r2SCAN+rVV10 gives the cubic MgCd<sub>3</sub>S<sub>4</sub>(210) surface [No. 215] (terminated by Cd (out of MgCd), with half a layer of S, half a layer of Cd and 2 S beneath, from the bulk band edges) an ionization potential of 6.13 eV.
r²SCAN predicts that the monoclinic CoNi<sub>5</sub>(001) surface [No. 12] (terminated by half a layer of Ni, with Ni, Ni and Co beneath) has an outer atoms move out from slab middle (Ni) of -0.13 Å.